First-principles data

[rev-vdW-DF2//r²SCAN+rVV10] Si(111) surface, reconstructed (2×2) with adatoms and rest atoms and initially bare, after adsorbing 5.9 HBr per square nanometre, removal of one surface atom as SiBr4(g), periodic surface cell, 1.53 nm² in area (remark: not checked against measurements; a rebuilt layer, which a real surface needn't reach; an upper bound): ΔE_removal at the most favorable site found, with any ligands drawn from the surface = 3.05 eV
[r²SCAN+rVV10//rev-vdW-DF2] surface dissociation step H2O2(ad) → 2 OH(ad) on cobalt(0001) (remark: not checked against measurements): ΔEr (each adsorbed species calculated separately) = -4.69 eV
[PBEsol] polar orthorhombic (Pca21) ZrO2 with Ho on 12.5% of the cation sites and compensating vacancies on 3.12% of the O sites, at zero stress, single quasirandom Zr28Ho4O62 supercell without domain walls, tensor axes: 1 long axis, 3 along P (P = 0 in fluorite) (remark: not checked against measurements; a more distorted form of the stress-free polar phase is lower): stiffness coefficient C11 = 331 GPa, stiffness coefficient C22 = 350 GPa, stiffness coefficient C33 = 361 GPa, stiffness coefficient C23 = 130 GPa, stiffness coefficient C13 = 118 GPa, stiffness coefficient C12 = 141 GPa
[harmonic transition-state theory on r²SCAN+rVV10//rev-vdW-DF2] the reaction CH3OH* → CH2OH* + H* on Al-terminated Ni2Al3(10-11) (remark: the same calculation in rev-vdW-DF2 missed its lab check on barriers): decadic logarithm of the forward rate coefficient in s⁻¹ at 200 °C = -1.4, decadic logarithm of the forward rate coefficient in s⁻¹ at 300 °C = 0.8, decadic logarithm of the forward rate coefficient in s⁻¹ at 400 °C = 2.4, log10 of the reverse rate coefficient in s⁻¹ per surface site at 300 °C, for unit coverages of the reacting species = -4.5, log10 of the reactive sticking probability at 300 °C = -6.7
[r²SCAN molecular dynamics] Si2N2O (disilicon dinitride oxide), N primary knock-on atom (PKA), sinoite, lattice axes ordered c < b < a, site with 3 bonds to Si, 200-atom cell, 0 K, primary knock-on directed roughly 3° off one of its bonds, towards the atom at its other end, 3° from the nearest bond direction, 167° from the c axis, line passing 0.1 Å from the Si atom 1.7 Å ahead, single MD trajectory, recoil energy 74 eV: E_kin of the PKA at 26.08 fs = 5.55 eV, E_kin of the PKA at 38.86 fs = 2.39 eV, E_kin of the PKA at 58.28 fs = 0.73 eV, E_kin of the PKA at 88.49 fs = 0.13 eV, E_kin of the PKA at 130.7 fs = 0.27 eV, E_kin of the PKA at 195.63 fs = 0.02 eV
[r2SCAN] RhAl (rhodium aluminide) (Pm-3m), Sc-for-Rh substitution (Sc_Rh), Δμi ≤ 0 and vacancy E_f ≥ 0 as the only bounds on the rich limits, no limits from other compounds (remark: not checked against measurements; may not be converged with the cell's size): Sc impurity formation energy in the Rh-rich limit, referenced to bulk Sc = 2.33 eV, Sc impurity formation energy in the Al-rich limit, referenced to bulk Sc = 0.55 eV
[r²SCAN with semicore states] Ga2O3 in the amorphous phase, Ga atom (bonded to 4 O at 1.81 to 1.86 Å), pristine, quenched model 8 (remark: such values missed their lab check; a learned potential made the glass): ⁷¹Ga quadrupolar coupling constant C_Q = -15.6 MHz
[optB88-vdW//rev-vdW-DF2] the reaction Rh(hfac)(CO)2* → Rh(CO)2* + hfac* on Rh(111) precovered with 11.4 Al per nm², 1.57 nm² cell, hfac: hexafluoroacetylacetonate (remark: the same calculation in rev-vdW-DF2 missed its lab check on clean surfaces' barriers; the layer has a lower arrangement that the search missed; the surface itself rearranges; the search may have missed a lower arrangement of the layer): energy of the activated complex relative to the reactant in the gas phase = -5.04 eV
[HSE06 on r²SCAN geometries] gallium zinc oxide (amorphous, 1 Ga per 2 Zn), O atom (bonded to 1 Ga and 3 Zn; 3.28 Å from the defect) at interstitial H (charge +1; as a hydroxyl; nearest metals Ga at 2.3 Å, Zn at 2.4 Å, Ga at 2.4 Å, Ga at 2.6 Å and Zn at 2.7 Å) (remark: such values missed their lab check; a learned potential made the glass): ¹⁷O quadrupolar coupling constant C_Q = 3.30 MHz
[r2SCAN] SiC (silicon carbide) (P63mc), substitutional V on the Si site at a pure-edge threading dislocation (b = a), polytype 4H, 1/3⟨11-20⟩(1-100) slip system, ξ = [0001], minimum-energy core among those found, linear defect density of 1 per 10.1 Å (remark: an electronic state is unsure): nearest-neighbor distance of V in bulk, q = 0 = 1.96 Å, Löwdin partial charge of V in the bulk for the 0 charge state = 1.13 e, Hirshfeld magnetic moment of V in the bulk in charge state 0 = 0.92 Bohr magnetons, ΔV_rel (bulk, q = 0) = 3.9 Å^3
[r²SCAN+rVV10] antipolar orthorhombic Pbca HfO2 with an erbium cation fraction of 6.25% and a compensating oxygen-vacancy concentration of 1.56% of O sites, in-plane lattice fixed to the polar phase's (111) plane at +2% biaxial strain, most stable orientation of this phase, one Hf30Er2O63 special quasirandom structure: cell volume normalised by the number of cation sites = 34.13 Å^3, average biaxial film stress σf (compressive negative) = 7.5 GPa
[ωB97M-V//ωB97X-D3(BJ)] the gas-phase dissociative ionization e⁻ + HfCl3(hmds) → HfCl2(hmds)⁺ (rearranged) + Cl + 2 e⁻, hmds: bis(trimethylsilyl)amido (remark: not checked against measurements): reaction threshold energy from thermochemistry at 0 K = 10.69 eV
[DD-RSH-CAM] rutile GeO2 (P42/mnm), interstitial Pd (remark: a further charge may be stable; a lower state may be missing; this method missed its lab check): highest thermodynamically stable charge state = 4 e, lower limit of the stable charge states = 0.00 e
[binary-encounter-Bethe (BEB) theory on G0W0 levels//ωB97X-D3(BJ)] gaseous Ru(NMe2)2, name: bis(dimethylamido)ruthenium (remark: not checked against measurements): σ_max (total electron-impact ionization) = 26.1 Å², E(σ_max) for electron-impact ionization = 70 eV
[PBEsol (partly with r²SCAN force constants) + T-matrix] ZnInGaO4 (R3m), V on In's site, ordered model, charge +1, 1 unpaired electron (remark: not checked against measurements; the defect's scattering is probably a little low; a charged defect's resonance can depend on the cell's size; leaves out scattering by the defect's spin or reorientation; the change in the bonds probably reaches beyond the atoms calculated; the real, disordered material conducts heat much less well; sensitive to a small gap between the defect's levels): lowest resonant phonon-scattering frequency, sharp or broad, from the scattering phase shifts = 2.3 THz
[HSE06] N_O near the a-Al2O3/a-InGaZnO4 interface, 2.7 Å from interface 2 in a-InGaZnO4, coordinated by 1 Ga, 2 In and 1 Zn (remark: one site in one model; the defect moves or rebonds away from this site; not converged with the cell's size; an unsure charge correction; this method missed its lab check; includes rebonding): E − EV of amorphous InGaZnO4 for the vertical +5 → +4 transition = 2.89 eV, reorganization energy in the final charge state, q = +5 → +4 = 1.56 eV, total mass-weighted displacement, +5/+4 = 7.0 amu^½ Å
[DD-r²SCAN] wurtzite gallium nitride, complex formed by a S-for-N substitution and a vacant Ga site (S_N–Va_Ga), net spin moment: 1 μB for charge -1, 0 μB for charge -2 (remark: such values missed their lab check): vertical emission energy for radiative electron capture at charge state -1 = 0.84 eV, E_abs for electron photoemission to the conduction band from q = -2 (vertical) = 2.12 eV, Eem for hole capture at q = -2 (vertical, if radiative) = 1.57 eV, optical ionization energy (vertical) for hole detrapping from charge -1 = 2.85 eV
[HSE06 on r²SCAN geometries] amorphous In-Ga-Zn oxide (In:Ga:Zn = 2:1:3), Zn atom (bonded to 5 O; 3.38 Å from the defect) at an O vacancy holding one H (charge +1; as H on metal; the missing O was bonded to 1 In and 2 Zn; nearest metals Zn at 1.8 Å, In at 2.0 Å, Zn at 2.6 Å, Zn at 3.4 Å and Zn at 3.4 Å) (remark: such values missed their lab check; a learned potential made the glass): electric quadrupole interaction constant C_Q(⁶⁷Zn) = 7.4 MHz
[PW6B95-D3(BJ)//ωB97X-D3(BJ)] post-reactive complex for TaH2Br3 + AlH3 → TaH3Br2 + AlH2Br (ligand exchange, gas phase), spin-zero state (remark: not checked against measurements): 298 K enthalpy referenced to the isolated reactants = -170.5 kJ mol⁻¹
[r²SCAN on HSE06 geometries] wurtzite aluminum nitride, complex formed by a Be-for-Al substitution and a Mg-for-Al substitution (Be_Al–Mg_Al), charge -1, spin 1/2, about Cs symmetry, nucleus: N with 1 Be at 1.85 Å and 3 Al at 1.87 to 1.88 Å, 2.77 Å from the atom with the most spin (remark: in a test radical the isotropic part was over 25% off the all-electron value): a_iso(¹⁴N) = 15.9 MHz, axial part b of the ¹⁴N hyperfine interaction (A∥ = a_iso + 2b) = 7.20 MHz
[PBEsol ΔSCF on HSE06 geometries] a-Al2O3 on a-InGaZn4O7, added S atom (bonded to 3 O at 1.47 to 1.59 Å; 0.9 Å into the amorphous Al2O3 from the interface) at an O vacancy with added S (charge +6; 0.9 Å into the amorphous Al2O3 from the interface) in a stack (remark: atoms' shifts narrowly missed their lab check; one small model of the interface; includes a wider rearrangement of the stack; an unsure alignment; atoms move off their sites; the passivant doesn't stay bonded at the defect): core-level S 2p3/2 binding energy (on a scale that puts the mean O 1s line of the amorphous Al2O3 at 531 eV, calibrated to one measured line of each element) = 168.56 eV
[RPBE//r²SCAN+rVV10] bare (0001) surface of α-Al2O3, reaction AlCl3(PEt3)2* + 3 H* (on O) → Al vacancy holding 3 H + AlCl3(PEt3)2(g) at a top Al atom (originally bonded to 3 O), periodic surface cell, 1.37 nm² in area (remark: not checked against measurements; a state may be metastable; crowded by its periodic images): E_des(etch product) = 0.02 eV
[RPBE//rev-vdW-DF2] scission of Si3H8* into SiH3SiH2* and SiH3* on Si-terminated TiSi2 (111) in the C54 structure, precovered with 4.4 CH3CH(CH3)O per nm², slab area 1.36 × 10⁻¹⁴ cm² per cell (remark: not checked against measurements; the surface itself rearranges; the layer rearranges into a lower form than its reference; an adsorbed state may be short-lived; it may split as it lands; the layer rearranges into a higher form than its reference, and a lower one may exist; the layer has a lower arrangement that the search missed; the search may have missed a lower arrangement of the layer): ΔEr (each adsorbed species calculated separately) = 2.76 eV
[r2SCAN] Ru (ruthenium) (P63/mmc), free-standing (11-20) slab, 0.68 nm thick,, 5 atomic layers thick, top surface covered by an ordered fluorine overlayer at 5 atoms nm⁻² (remark: magnetic here, unlike the bulk, perhaps spuriously): F height above the topmost atom of the film = 1.59 Å, shortest F–Ru adsorbate–substrate distance = 2.10 Å